## rhombohedral PbVO2 (R-3m, #166), -2% [11-20] uniaxial strain
BEEF-vdW results
net magnetization: 0.4 μB/atom